Relaxed structures from a DFT study of the reaction O-H* + O-Al(NMe2)2* → (O)2Al(NMe2)* + HNMe2 (later ligand exchange; following O-H* + Al(NMe2)3 → O-Al(NMe2)2* + HNMe2; the grafted Al is bonded to one O and one OH of the surface) on hydroxylated α-Al2O3(0001), with 15.3 bridging OH per nm²

They can include metastable forms, forms that only their symmetry keeps from distorting, and reference structures, such as a clean host or a free molecule. Many lattices were held, and may come from another functional. Learned potentials proposed many of the starting structures, and made any amorphous part.

A slab (50 Al, 4 C, 32 H, 2 N and 84 O atoms), relaxed in r2SCAN+rVV10 with the first 35 atoms held:
172
Lattice="12.5758 0 0 -6.2879 10.891 0 0 0 25" pbc="T T F"
Al 0.001 0 6
Al 8.085 1.556 6
Al 3.594 3.112 6
Al -0.897 4.668 6
Al 7.187 6.224 6
Al 2.696 7.78 6
Al -1.796 9.335 6
O 11.002 0.59 6.137
O 1.299 1.069 6.137
O 3.871 1.453 6.137
O 6.511 2.146 6.137
O 9.383 2.625 6.137
O -0.621 3.009 6.137
O 2.019 3.702 6.137
O 4.892 4.181 6.137
O 7.464 4.565 6.137
O -2.472 5.258 6.137
O 0.401 5.737 6.137
O 2.972 6.121 6.137
O 5.612 6.814 6.137
O -4.091 7.293 6.137
O -1.519 7.677 6.137
O 1.121 8.369 6.137
O 3.994 8.848 6.137
O 6.565 9.233 6.137
O -3.37 9.925 6.137
O -0.498 10.404 6.137
O 2.074 10.789 6.137
Al 5.391 1.038 7.002
Al 0.899 2.594 7.002
Al 8.984 4.149 7.002
Al 4.492 5.705 7.002
Al 0.001 7.261 7.002
Al -4.491 8.817 7.002
Al 3.594 10.373 7.002
Al 2.694 0.519 7.279
Al 10.782 2.075 7.277
Al 6.289 3.634 7.276
Al 1.796 5.187 7.276
Al -2.693 6.743 7.279
Al 5.391 8.298 7.281
Al 0.899 9.852 7.279
O 4.276 0.067 8.28
O 6.788 0.556 8.277
O 9.597 0.926 8.275
O -0.212 1.618 8.278
O 2.299 2.109 8.269
O 5.107 2.486 8.275
O 7.869 3.18 8.275
O 10.38 3.67 8.271
O 0.613 4.044 8.269
O 3.385 4.74 8.265
O 5.896 5.233 8.273
O 8.704 5.604 8.276
O -1.116 6.292 8.281
O 1.396 6.782 8.279
O 4.209 7.157 8.282
O 6.973 7.852 8.282
O -3.094 8.345 8.282
O -0.287 8.713 8.283
O 2.478 9.398 8.287
O 4.992 9.888 8.28
O -4.775 10.27 8.284
Al 8.087 1.555 9.137
Al 3.589 3.119 9.126
Al 7.194 6.232 9.148
Al 0 0 9.153
Al -0.898 4.661 9.157
Al 2.694 7.77 9.163
Al -1.804 9.343 9.153
Al 5.391 1.036 9.602
Al 0.909 2.594 9.606
Al 8.993 4.153 9.598
Al 4.496 5.709 9.605
Al -0.012 7.262 9.604
Al -4.484 8.834 9.621
Al 3.588 10.357 9.608
O 9.203 2.509 10.439
O -0.624 3.22 10.441
O 2.233 3.606 10.405
O 4.736 4.074 10.439
O 7.478 4.798 10.447
O 8.354 0.114 10.469
O 11.185 0.459 10.454
O 1.115 0.977 10.492
O 3.885 1.663 10.463
O 6.705 2.032 10.459
O -2.277 5.132 10.463
O 0.203 5.626 10.451
O 2.973 6.335 10.463
O 5.802 6.703 10.466
O 8.3 7.192 10.472
O -1.535 7.904 10.467
O 1.3 8.245 10.471
O 3.799 8.734 10.482
O 6.569 9.451 10.48
O -3.204 9.836 10.503
O -0.688 10.3 10.467
Al 10.774 2.062 11.35
Al 1.771 5.17 11.336
Al 6.332 3.656 11.376
Al -2.685 6.715 11.374
Al 5.385 8.287 11.396
Al 0.89 9.839 11.374
Al 2.684 0.636 11.519
Al 8.079 1.577 11.693
Al 3.7 3.083 11.658
Al 7.166 6.227 11.72
Al -1.842 9.354 11.702
Al 6.278 10.889 11.715
Al -0.863 4.664 11.754
Al 2.659 7.774 11.752
H 0.252 2.215 12.451
O 8.718 5.771 12.55
O 6.895 0.494 12.619
O 9.597 1.084 12.559
O -0.444 1.546 12.572
O 2.54 2.169 12.648
O 5.211 2.776 12.602
O 7.72 3.109 12.588
O -2.042 3.547 12.591
H 8.49 3.703 12.608
O 0.654 4.183 12.59
O 3.181 4.58 12.573
O 6.036 5.121 12.581
O -1.323 6.213 12.612
O 1.553 6.617 12.592
H -0.547 6.801 12.646
O 4.215 7.312 12.579
O 6.763 7.74 12.643
O -3 8.249 12.624
H 7.606 8.216 12.631
O -0.296 8.893 12.554
O 2.241 9.325 12.629
O 5.157 9.769 12.616
H 2.999 9.936 12.653
O -4.784 10.627 12.706
O -2.245 10.837 12.66
H 4.856 0.449 12.76
H 3.861 5.253 12.764
H 5.63 1.947 12.853
H -4.344 9.814 12.976
H 7.297 0.196 13.442
H -1.651 3.279 13.427
H 6.319 4.735 13.415
H -2.601 7.952 13.449
H 5.551 9.491 13.448
H 9.742 1.405 13.45
H 8.904 5.936 13.474
H 1.752 6.237 13.468
H 4.369 7.535 13.498
H -0.097 9.065 13.475
Al 1.881 3.518 13.66
H 1.111 1.217 14.158
N 1.201 1.952 14.866
H 4.247 4.794 14.925
H 3.228 1.45 15.046
H -0.871 2.24 15.036
N 2.15 4.747 15.036
H 0.105 4.932 15.462
C 3.433 5.099 15.591
C 2.363 1.588 15.699
C -0.026 1.974 15.67
H 3.526 6.19 15.758
C 1.08 5.143 15.917
H -0.224 0.989 16.111
H 1.108 6.229 16.123
H 2.178 0.655 16.245
H 2.56 2.39 16.414
H 0.068 2.704 16.473
H 3.625 4.628 16.576
H 1.111 4.648 16.91

A slab (50 Al, 2 C, 25 H, 1 N and 84 O atoms), relaxed in r2SCAN+rVV10 with the first 35 atoms held:
162
Lattice="12.5758 0 0 -6.2879 10.891 0 0 0 25" pbc="T T F"
Al 0.001 0 6
Al 8.085 1.556 6
Al 3.594 3.112 6
Al -0.897 4.668 6
Al 7.187 6.224 6
Al 2.696 7.78 6
Al -1.796 9.335 6
O 11.002 0.59 6.137
O 1.299 1.069 6.137
O 3.871 1.453 6.137
O 6.511 2.146 6.137
O 9.383 2.625 6.137
O -0.621 3.009 6.137
O 2.019 3.702 6.137
O 4.892 4.181 6.137
O 7.464 4.565 6.137
O -2.472 5.258 6.137
O 0.401 5.737 6.137
O 2.972 6.121 6.137
O 5.612 6.814 6.137
O -4.091 7.293 6.137
O -1.519 7.677 6.137
O 1.121 8.369 6.137
O 3.994 8.848 6.137
O 6.565 9.233 6.137
O -3.37 9.925 6.137
O -0.498 10.404 6.137
O 2.074 10.789 6.137
Al 5.391 1.038 7.002
Al 0.899 2.594 7.002
Al 8.984 4.149 7.002
Al 4.492 5.705 7.002
Al 0.001 7.261 7.002
Al -4.491 8.817 7.002
Al 3.594 10.373 7.002
Al 2.695 0.518 7.275
Al 10.78 2.076 7.28
Al 6.291 3.632 7.278
Al 1.795 5.189 7.279
Al -2.693 6.741 7.278
Al 5.389 8.298 7.279
Al 0.901 9.854 7.279
O 4.275 0.069 8.284
O 6.788 0.561 8.278
O 9.6 0.931 8.277
O -0.213 1.62 8.276
O 2.298 2.115 8.275
O 5.105 2.486 8.279
O 7.869 3.177 8.279
O 10.379 3.672 8.272
O 0.618 4.043 8.278
O 3.376 4.736 8.279
O 5.888 5.227 8.275
O 8.699 5.6 8.274
O -1.113 6.292 8.276
O 1.399 6.785 8.276
O 4.207 7.155 8.281
O 6.97 7.845 8.279
O -3.094 8.337 8.273
O -0.281 8.714 8.276
O 2.48 9.402 8.281
O 4.991 9.892 8.276
O -4.774 10.267 8.277
Al 3.591 3.115 9.134
Al 7.188 6.218 9.147
Al -1.791 9.328 9.144
Al 8.093 1.556 9.152
Al -0.9 4.67 9.157
Al 2.693 7.778 9.16
Al 6.286 10.887 9.151
Al 5.396 1.039 9.603
Al 0.886 2.604 9.599
Al 8.991 4.148 9.609
Al 4.483 5.717 9.609
Al 0.001 7.26 9.61
Al -4.5 8.809 9.599
Al 3.592 10.372 9.61
O -0.638 3.231 10.439
O 4.721 4.078 10.449
O -3.181 9.803 10.447
O 8.36 0.122 10.461
O 11.192 0.475 10.461
O 1.126 0.971 10.455
O 3.866 1.685 10.474
O 6.695 2.035 10.465
O 9.199 2.515 10.465
O 2.21 3.582 10.474
O 7.468 4.79 10.457
O -2.284 5.15 10.458
O 0.211 5.634 10.456
O 2.964 6.342 10.469
O 5.799 6.702 10.464
O 8.3 7.188 10.46
O -1.519 7.908 10.459
O 1.305 8.261 10.466
O 3.808 8.743 10.468
O 6.567 9.462 10.461
O -0.688 10.304 10.466
Al 2.699 0.491 11.308
Al 10.797 2.072 11.401
Al 6.309 3.631 11.379
Al 1.769 5.181 11.429
Al -2.687 6.739 11.377
Al 5.393 8.301 11.386
Al 0.904 9.853 11.388
Al 12.542 0.038 11.731
Al 8.071 1.575 11.72
Al 3.616 3.179 11.679
Al -0.889 4.693 11.733
Al 7.167 6.244 11.714
Al 2.672 7.789 11.733
Al -1.816 9.361 11.716
O -4.745 10.491 12.535
O 4.045 0.029 12.597
O 6.935 0.45 12.6
H 4.822 0.62 12.611
O 9.606 1.097 12.565
O -0.397 1.564 12.585
O 5.107 2.656 12.567
O 7.666 3.1 12.62
O -2.06 3.573 12.583
H 8.423 3.714 12.629
O 0.629 4.232 12.581
O 3.191 4.662 12.614
O 6.048 5.105 12.601
H 3.921 5.306 12.647
O 8.707 5.778 12.563
O -1.329 6.223 12.611
O 1.522 6.676 12.59
H -0.559 6.817 12.648
O 4.223 7.322 12.565
O 6.771 7.767 12.621
O -2.948 8.242 12.608
H 7.544 8.357 12.624
O -0.285 8.901 12.57
O 2.269 9.32 12.626
O 5.156 9.773 12.617
H 3.022 9.937 12.648
O 2.442 2.076 12.677
Al 0.768 2.653 13.268
H 7.313 0.173 13.439
H 2.927 1.669 13.411
H 6.45 4.828 13.429
H -2.536 7.934 13.421
H 5.552 9.475 13.441
H 9.803 1.31 13.478
H 5.262 2.963 13.462
H -1.84 3.403 13.503
H 8.875 6.039 13.469
H 1.745 6.336 13.46
H 4.378 7.567 13.478
H -0.1 9.127 13.482
H -4.488 10.519 13.456
H -0.446 0.818 15.137
N 0.793 2.5 15.066
H 2.024 4.176 15.322
C 0.074 1.502 15.817
C 1.477 3.441 15.923
H 0.741 0.9 16.46
H -0.685 1.944 16.49
H 2.206 2.945 16.587
H 0.782 3.997 16.578

A slab (50 Al, 2 C, 25 H, 1 N and 84 O atoms), relaxed in r2SCAN+rVV10 with the first 35 atoms held:
162
Lattice="12.5758 0 0 -6.2879 10.891 0 0 0 25" pbc="T T F"
Al 0.001 0 6
Al 8.085 1.556 6
Al 3.594 3.112 6
Al -0.897 4.668 6
Al 7.187 6.224 6
Al 2.696 7.78 6
Al -1.796 9.335 6
O 11.002 0.59 6.137
O 1.299 1.069 6.137
O 3.871 1.453 6.137
O 6.511 2.146 6.137
O 9.383 2.625 6.137
O -0.621 3.009 6.137
O 2.019 3.702 6.137
O 4.892 4.181 6.137
O 7.464 4.565 6.137
O -2.472 5.258 6.137
O 0.401 5.737 6.137
O 2.972 6.121 6.137
O 5.612 6.814 6.137
O -4.091 7.293 6.137
O -1.519 7.677 6.137
O 1.121 8.369 6.137
O 3.994 8.848 6.137
O 6.565 9.233 6.137
O -3.37 9.925 6.137
O -0.498 10.404 6.137
O 2.074 10.789 6.137
Al 5.391 1.038 7.002
Al 0.899 2.594 7.002
Al 8.984 4.149 7.002
Al 4.492 5.705 7.002
Al 0.001 7.261 7.002
Al -4.491 8.817 7.002
Al 3.594 10.373 7.002
Al 2.694 0.52 7.275
Al 10.781 2.076 7.28
Al 6.291 3.631 7.278
Al 1.795 5.189 7.279
Al -2.694 6.74 7.277
Al 5.389 8.299 7.279
Al 0.902 9.854 7.279
O 4.274 0.07 8.283
O 6.789 0.56 8.277
O 9.603 0.929 8.277
O -0.213 1.621 8.274
O 2.299 2.117 8.273
O 5.106 2.486 8.279
O 7.87 3.176 8.28
O 10.379 3.674 8.271
O 0.617 4.046 8.278
O 3.376 4.736 8.28
O 5.888 5.226 8.274
O 8.698 5.6 8.275
O -1.115 6.295 8.279
O 1.397 6.785 8.276
O 4.208 7.154 8.281
O 6.97 7.843 8.279
O -3.094 8.338 8.276
O -0.283 8.713 8.277
O 2.481 9.4 8.281
O 4.994 9.89 8.277
O -4.775 10.266 8.278
Al 3.59 3.115 9.139
Al 7.186 6.216 9.145
Al -1.793 9.332 9.141
Al -0.001 0 9.155
Al 8.096 1.552 9.151
Al -0.9 4.67 9.159
Al 2.693 7.777 9.159
Al 5.397 1.042 9.601
Al 0.886 2.608 9.6
Al 8.992 4.143 9.608
Al 4.48 5.713 9.61
Al -0.001 7.263 9.61
Al -4.501 8.81 9.597
Al 3.599 10.369 9.611
O 1.126 0.975 10.447
O -0.639 3.236 10.436
O 8.365 0.119 10.459
O 11.201 0.467 10.459
O 3.867 1.692 10.468
O 6.701 2.029 10.464
O 9.205 2.512 10.465
O 2.21 3.584 10.476
O 4.722 4.076 10.45
O 7.466 4.783 10.456
O -2.288 5.151 10.459
O 0.205 5.64 10.458
O 2.962 6.343 10.468
O 5.797 6.696 10.464
O 8.294 7.188 10.465
O -1.528 7.915 10.466
O 1.305 8.261 10.466
O 3.811 8.74 10.471
O 6.575 9.451 10.47
O -3.188 9.81 10.455
O -0.682 10.303 10.458
Al 2.698 0.514 11.308
Al 10.809 2.067 11.401
Al 6.308 3.615 11.38
Al 1.765 5.182 11.431
Al -2.695 6.74 11.367
Al 5.396 8.296 11.391
Al 0.91 9.852 11.386
Al -0.01 0.026 11.738
Al 8.082 1.569 11.719
Al 3.615 3.183 11.692
Al -0.896 4.7 11.738
Al 7.153 6.211 11.708
Al 2.674 7.787 11.733
Al -1.804 9.379 11.705
O 4.067 0.044 12.576
O 6.942 0.445 12.597
H 4.839 0.64 12.59
O 9.616 1.091 12.564
O -0.387 1.563 12.568
O 5.112 2.646 12.561
O 7.673 3.092 12.619
O -2.055 3.571 12.593
H 8.438 3.695 12.627
O 0.623 4.24 12.577
O 3.19 4.671 12.613
O 6.043 5.082 12.601
H 3.917 5.317 12.646
O 8.708 5.791 12.553
O -1.349 6.244 12.609
O 1.52 6.68 12.59
H -0.575 6.833 12.649
O 4.224 7.32 12.567
O 6.759 7.721 12.639
H 7.599 8.199 12.639
O -2.995 8.299 12.616
O -0.291 8.899 12.571
O 2.272 9.318 12.626
O 5.179 9.763 12.619
H 3.021 9.939 12.648
O -4.726 10.609 12.608
O 2.442 2.093 12.684
H -4.311 9.798 12.92
Al 0.763 2.659 13.269
H 7.317 0.172 13.439
H 2.877 1.583 13.387
H 6.437 4.807 13.433
H -2.602 7.989 13.439
H 9.823 1.302 13.475
H 5.261 2.927 13.465
H -1.797 3.385 13.502
H 8.902 5.971 13.472
H 1.745 6.34 13.459
H 4.375 7.566 13.48
H -0.11 9.141 13.48
H 5.563 9.498 13.459
N 0.684 2.606 15.066
H -0.202 0.714 15.155
H 1.578 4.482 15.306
C 0.278 1.443 15.817
C 1.288 3.612 15.904
H 1.126 0.934 16.312
H 2.195 3.248 16.423
H -0.44 1.701 16.614
H 0.598 3.961 16.692

A slab (50 Al, 2 C, 25 H, 1 N and 84 O atoms), relaxed in r2SCAN+rVV10 with the first 35 atoms held:
162
Lattice="12.5758 0 0 -6.2879 10.891 0 0 0 25" pbc="T T F"
Al 0.001 0 6
Al 8.085 1.556 6
Al 3.594 3.112 6
Al -0.897 4.668 6
Al 7.187 6.224 6
Al 2.696 7.78 6
Al -1.796 9.335 6
O 11.002 0.59 6.137
O 1.299 1.069 6.137
O 3.871 1.453 6.137
O 6.511 2.146 6.137
O 9.383 2.625 6.137
O -0.621 3.009 6.137
O 2.019 3.702 6.137
O 4.892 4.181 6.137
O 7.464 4.565 6.137
O -2.472 5.258 6.137
O 0.401 5.737 6.137
O 2.972 6.121 6.137
O 5.612 6.814 6.137
O -4.091 7.293 6.137
O -1.519 7.677 6.137
O 1.121 8.369 6.137
O 3.994 8.848 6.137
O 6.565 9.233 6.137
O -3.37 9.925 6.137
O -0.498 10.404 6.137
O 2.074 10.788 6.137
Al 5.39 1.038 7.002
Al 0.899 2.594 7.002
Al 8.984 4.149 7.002
Al 4.492 5.705 7.002
Al 0.001 7.261 7.002
Al -4.49 8.817 7.002
Al 3.594 10.373 7.002
Al 2.695 0.518 7.276
Al 10.78 2.076 7.28
Al 6.291 3.632 7.278
Al 1.796 5.19 7.279
Al -2.693 6.741 7.278
Al 5.389 8.298 7.279
Al 0.901 9.854 7.279
O 4.275 0.069 8.284
O 6.788 0.561 8.279
O 9.601 0.931 8.277
O -0.213 1.62 8.276
O 2.298 2.115 8.275
O 5.105 2.487 8.279
O 7.869 3.177 8.279
O 10.379 3.673 8.272
O 0.617 4.044 8.278
O 3.376 4.736 8.279
O 5.888 5.227 8.275
O 8.699 5.6 8.275
O -1.113 6.292 8.276
O 1.399 6.785 8.276
O 4.207 7.155 8.281
O 6.97 7.845 8.279
O -3.093 8.338 8.273
O -0.281 8.714 8.276
O 2.48 9.402 8.281
O 4.992 9.892 8.276
O -4.774 10.267 8.278
Al 3.591 3.115 9.133
Al 7.189 6.218 9.148
Al -1.791 9.328 9.145
Al 8.093 1.556 9.152
Al -0.9 4.67 9.157
Al 2.693 7.778 9.16
Al 6.286 10.887 9.151
Al 5.396 1.039 9.604
Al 0.887 2.604 9.6
Al 8.991 4.149 9.61
Al 4.484 5.718 9.609
Al 0.001 7.261 9.611
Al -4.5 8.809 9.6
Al 3.592 10.372 9.611
O -0.638 3.23 10.439
O 4.721 4.078 10.448
O -3.181 9.804 10.449
O 8.36 0.122 10.461
O 11.192 0.476 10.462
O 1.125 0.972 10.455
O 3.866 1.685 10.474
O 6.695 2.035 10.466
O 9.199 2.515 10.465
O 2.211 3.582 10.473
O 7.469 4.791 10.457
O -2.284 5.151 10.459
O 0.211 5.634 10.455
O 2.964 6.342 10.468
O 5.8 6.703 10.464
O 8.3 7.188 10.461
O -1.519 7.909 10.459
O 1.306 8.261 10.466
O 3.808 8.743 10.469
O 6.568 9.463 10.462
O -0.688 10.304 10.467
Al 2.699 0.491 11.309
Al 10.797 2.072 11.403
Al 6.309 3.631 11.379
Al 1.769 5.181 11.429
Al -2.686 6.739 11.378
Al 5.394 8.301 11.387
Al 0.904 9.853 11.389
Al 12.541 0.038 11.731
Al 8.071 1.576 11.72
Al 3.616 3.179 11.679
Al -0.889 4.693 11.733
Al 7.168 6.245 11.714
Al 2.672 7.789 11.734
Al -1.816 9.362 11.718
O -4.746 10.489 12.538
O 4.045 0.029 12.598
O 6.935 0.45 12.601
H 4.822 0.621 12.612
O 9.606 1.097 12.566
O -0.398 1.563 12.59
O 5.107 2.657 12.568
O 7.667 3.101 12.62
O -2.06 3.573 12.583
H 8.423 3.715 12.629
O 0.63 4.231 12.579
O 3.19 4.662 12.614
O 6.049 5.106 12.602
H 3.919 5.306 12.648
O 8.707 5.778 12.564
O -1.329 6.222 12.612
O 1.522 6.675 12.589
H -0.558 6.816 12.649
O 4.223 7.321 12.565
O 6.772 7.767 12.622
O -2.947 8.24 12.608
H 7.543 8.36 12.627
O -0.285 8.901 12.571
O 2.27 9.32 12.627
O 5.155 9.773 12.617
H 3.023 9.936 12.649
O 2.443 2.076 12.678
Al 0.769 2.653 13.267
H 7.314 0.174 13.44
H 2.928 1.67 13.412
H 6.455 4.825 13.427
H -2.533 7.933 13.421
H 5.55 9.475 13.441
H 9.804 1.309 13.478
H 5.26 2.965 13.463
H -1.845 3.407 13.504
H 8.87 6.049 13.469
H 1.74 6.337 13.462
H 4.379 7.557 13.48
H -0.102 9.131 13.482
H -4.502 10.548 13.461
N 0.819 2.506 15.065
H -0.483 0.876 15.187
H 2.11 4.144 15.264
C 0.056 1.565 15.846
C 1.535 3.452 15.89
H 0.693 0.962 16.518
H -0.69 2.061 16.495
H 0.858 4.058 16.52
H 2.243 2.956 16.577

A slab (50 Al, 2 C, 25 H, 1 N and 84 O atoms), relaxed in r2SCAN+rVV10 with the first 35 atoms held:
162
Lattice="12.5758 0 0 -6.2879 10.891 0 0 0 25" pbc="T T F"
Al 0.001 0 6
Al 8.085 1.556 6
Al 3.594 3.112 6
Al -0.897 4.668 6
Al 7.187 6.224 6
Al 2.696 7.78 6
Al -1.796 9.335 6
O 11.002 0.59 6.137
O 1.299 1.069 6.137
O 3.871 1.453 6.137
O 6.511 2.146 6.137
O 9.383 2.625 6.137
O -0.621 3.009 6.137
O 2.019 3.702 6.137
O 4.892 4.181 6.137
O 7.464 4.565 6.137
O -2.472 5.258 6.137
O 0.401 5.737 6.137
O 2.972 6.121 6.137
O 5.612 6.814 6.137
O -4.091 7.293 6.137
O -1.519 7.677 6.137
O 1.121 8.369 6.137
O 3.994 8.848 6.137
O 6.565 9.233 6.137
O -3.37 9.925 6.137
O -0.498 10.404 6.137
O 2.074 10.789 6.137
Al 5.391 1.038 7.002
Al 0.899 2.594 7.002
Al 8.984 4.149 7.002
Al 4.492 5.705 7.002
Al 0.001 7.261 7.002
Al -4.491 8.817 7.002
Al 3.594 10.373 7.002
Al 2.695 0.517 7.279
Al 10.781 2.075 7.278
Al 6.29 3.633 7.278
Al 1.796 5.187 7.276
Al -2.693 6.742 7.279
Al 5.392 8.298 7.282
Al 0.898 9.853 7.278
O 4.278 0.066 8.276
O 6.788 0.559 8.277
O 9.595 0.929 8.276
O -0.213 1.62 8.276
O 2.299 2.112 8.272
O 5.107 2.488 8.278
O 7.869 3.18 8.276
O 10.382 3.669 8.273
O 0.617 4.042 8.275
O 3.383 4.739 8.271
O 5.891 5.228 8.28
O 8.704 5.6 8.276
O -1.114 6.29 8.276
O 1.4 6.782 8.277
O 4.208 7.155 8.282
O 6.971 7.847 8.281
O -3.094 8.341 8.277
O -0.285 8.713 8.278
O 2.478 9.402 8.282
O 4.99 9.891 8.277
O -4.775 10.268 8.278
Al 0.001 -0.001 9.149
Al 8.086 1.558 9.143
Al 3.592 3.118 9.126
Al -0.9 4.663 9.158
Al 7.195 6.227 9.156
Al 2.695 7.777 9.154
Al -1.804 9.337 9.152
Al 5.395 1.031 9.602
Al 0.907 2.591 9.606
Al 8.99 4.155 9.605
Al 4.5 5.708 9.61
Al -0.009 7.266 9.6
Al -4.491 8.821 9.617
Al 3.586 10.367 9.607
O 9.203 2.514 10.447
O 2.237 3.601 10.434
O 0.208 5.628 10.442
O 8.351 0.121 10.469
O 11.179 0.469 10.455
O 1.107 0.968 10.471
O 3.875 1.645 10.456
O 6.699 2.038 10.463
O -0.614 3.22 10.455
O 4.717 4.073 10.464
O 7.472 4.799 10.453
O -2.273 5.128 10.466
O 2.978 6.334 10.471
O 5.801 6.704 10.469
O 8.304 7.184 10.465
O -1.526 7.898 10.456
O 1.307 8.255 10.459
O 3.803 8.737 10.47
O 6.564 9.455 10.47
O -3.199 9.821 10.478
O -0.69 10.297 10.465
Al 1.771 5.191 11.322
Al 10.774 2.068 11.369
Al 6.324 3.665 11.389
Al -2.682 6.713 11.387
Al 5.391 8.289 11.397
Al 0.885 9.848 11.375
Al 2.675 0.548 11.462
Al 12.545 0.001 11.712
Al 8.077 1.587 11.701
Al 3.683 3.034 11.656
Al 7.176 6.256 11.735
Al 2.678 7.806 11.731
Al -1.848 9.33 11.711
Al -0.861 4.662 11.753
H 0.287 2.141 12.484
O 1.547 6.657 12.55
O 6.892 0.499 12.62
O 9.594 1.092 12.564
O -0.449 1.526 12.605
O 2.495 2.074 12.635
O 5.188 2.77 12.605
O 7.703 3.115 12.595
O -2.016 3.542 12.609
H 8.459 3.728 12.631
O 0.68 4.238 12.59
O 6.027 5.139 12.589
O 8.715 5.749 12.559
O -1.306 6.198 12.611
H -0.556 6.818 12.627
O 4.208 7.319 12.582
O 6.768 7.776 12.63
O -2.956 8.191 12.596
O -0.287 8.894 12.556
O 2.246 9.338 12.622
O 5.131 9.771 12.607
O -4.79 10.488 12.614
O -2.258 10.82 12.647
H 4.83 0.455 12.732
O 3.163 4.541 12.676
H 7.521 8.391 12.668
H 3 9.954 12.653
H 5.619 1.959 12.893
H 3.916 5.137 12.864
H 7.291 0.208 13.447
H -1.625 3.263 13.443
H 6.312 4.768 13.429
H -2.591 7.935 13.447
H 5.535 9.503 13.438
H 9.758 1.386 13.461
Al 1.89 3.439 13.537
H 8.89 5.972 13.474
H 1.672 6.408 13.466
H 4.375 7.597 13.484
H -0.122 9.111 13.474
H -4.636 10.884 13.477
N 1.71 3.4 15.304
H 0.28 4.934 15.335
H 3.07 1.83 15.584
C 0.823 4.282 16.027
C 2.43 2.497 16.171
H 0.071 3.722 16.61
H 1.364 4.923 16.745
H 1.745 1.869 16.765
H 3.075 3.032 16.889
